{"formula": "ScTi2ZnAl6", "sg": "Cmmm", "xc": "r2SCAN", "energy of formation [eV per atom]": -0.45}